DFT results

## NaCu₁₅Mo₈O₃₂ [C2]
r2SCANh results
enthalpy of formation: -1.41 eV atom⁻¹

## sulvanite Cu3NbSe4 [P-43m]
r2SCAN results
enthalpy of formation: -0.61 eV atom⁻¹

## La₅ScIn₆ [Immm]
r2SCAN results
enthalpy of formation: -0.61 eV atom⁻¹

## Ti₈ON₄ [P4̄m2]
r2SCAN results
enthalpy of formation: -1.70 eV atom⁻¹